When brucite-type H2CoO2 (-1.5% biaxial strain in the (0001) plane, other dimensions held) is calculated with rev-vdW-DF2, the magnetic moment is 0.6 μB per atom.
When Pd3AgCoIn [#156] is calculated with LDA (VWN), the magnetic moment is 0.3 μB per atom.
We ran DFT-LDA on MgCoO2 [#47] (-2% biaxial strain in the (100) plane) and found that its magnetic moment is 0.0 μB per atom.
When Mn3Ni2AgP3 [#38] (+1.6% biaxial strain in the (001) plane, other dimensions held) is calculated with DFT-LDA, the magnetic moment is 0.7 μB per atom.